- ordered Sn₀.₂₅Si₀.₇₅(11-20) surface in R3m, 8.1-Å-thick slab passivated with hydrogen: DFT-r2SCAN electron affinity (EA) 3.43 eV
- SnZnAs₂(11-20) surface in P3m1, film thickness 6.3 Å: HSEsol electron affinity (EA) 5.06 eV
- monoclinic Li₂SO₄(100) surface, film thickness 8.1 Å: DFT-PBEsol electron affinity (EA) 1.27 eV
- HfSiO4 in I41/amd, (110) surface, 11.6 Å film: PW91 electron affinity (EA) 3.35 eV
- MgI₂, Br at the I position in a sheet, 1 in every 24 substituted: DFT-PBE electron affinity (EA) 2.83 eV
- GeSiO4 in P21/c, (001) surface, 7.1 Å film: DFT-PBE electron affinity (EA) 4.18 eV
- ordered Ga₀.₅Al₀.₅P(11-20) surface in P3m1, film thickness 5.7 Å: DFT (LDA) electron affinity (EA) 4.83 eV
- AlCuCaSb₂(11-20) surface in P3m1, film thickness 8.8 Å: DFT-PBEsol electron affinity (EA) 3.43 eV